Computed values

PBEsol+D3 run on rutile SnO2 (space group P42/mnm), +0.75% shear strain between [110] and [001] finished: energy relative to the unstrained cell = 0.166 meV/atom, shear stress = 0.574 GPa
PBEsol run on cubic intermetallic Pt7Al (space group Fm-3m), +3% uniaxial strain along [111] finished: energy relative to the unstrained cell = 9.488 meV/atom, uniaxial stress, positive in tension = 7.040 GPa
r2SCAN+D3(BJ) run on trigonal SiP2O6F2 (space group P-3), -1.5% biaxial strain in the (0001) plane finished: energy relative to the unstrained cell = 2.759 meV/atom, mean in-plane stress, positive in tension = -2.264 GPa
PET-OMAD-S (machine-learned potential) run on HfSiO4 (space group I41/amd), +0.75% uniaxial strain along [110] finished: energy relative to the unstrained cell = 0.315 meV/atom, uniaxial stress, positive in tension = 1.242 GPa
PET-OMat-S (machine-learned potential) run on tetragonal intermetallic CrFe5Al2 (space group I4/mmm), -2.4% uniaxial strain along [001] finished: energy relative to the unstrained cell = 3.880 meV/atom, uniaxial stress, positive in tension = -4.720 GPa
PET-MAD-S 1.6 (machine-learned potential) run on cubic Mg6SnSiNF (space group F-43m), -2.4% uniaxial strain along [111], other dimensions held finished: energy relative to the unstrained cell = 4.054 meV/atom, uniaxial stress, positive in tension = -3.433 GPa
SevenNet-l3i5 (machine-learned potential) run on tetragonal ruthenium cobalt silicide (RuCoSi) (space group P4/nmm), -1.5% biaxial strain in the (001) plane finished: energy relative to the unstrained cell = 3.515 meV/atom, mean in-plane stress, positive in tension = -2.979 GPa
r2SCAN run on trigonal ordered Zn0.875Hg0.125Se0.875Te0.125 (space group P3m1), -2% uniaxial strain along [0001] finished: energy relative to the unstrained cell = 3.197 meV/atom, uniaxial stress, positive in tension = -2.025 GPa
PET-OMat-S (machine-learned potential) run on tetragonal tin titanium oxide (Sn2TiO4) (space group P42/mbc), +1.5% biaxial strain in the (001) plane finished: energy relative to the unstrained cell = 2.191 meV/atom, mean in-plane stress, positive in tension = 1.343 GPa
MEAM (force field) run on tetragonal intermetallic CoNi5 (space group P4/mmm), +0.5% biaxial strain in the (001) plane finished: energy relative to the unstrained cell = 0.419 meV/atom, mean in-plane stress, positive in tension = 1.226 GPa
PET-OMAD-S (machine-learned potential) run on orthorhombic platinum nickel silicide (PtNi3Si4) (space group Cmc21), +2.25% shear strain between [100] and [010] finished: energy relative to the unstrained cell = 2.020 meV/atom, shear stress = 2.287 GPa
MACE-MPA-0 (machine-learned potential) run on cubic SrVO3 (space group Pm-3m), +6.75% shear strain between [110] and [001] finished: energy relative to the unstrained cell = 14.79 meV/atom, shear stress = 5.804 GPa